DFT results

Bi2InLa (P4/mmm) by r²SCAN+rVV10 → DOS(EF) 0.53 per eV per atom
Ga2Pt2Pd (C2/m) by r2SCAN meta-GGA → DOS(EF) 0.25 per eV per atom
SnInSe2 (I4mm) by r²SCAN+rVV10 → DOS(EF) 0.29 per eV per atom
Ni19Y3B10 (C2/m) by r2SCAN meta-GGA → DOS(EF) 0.51 per eV per atom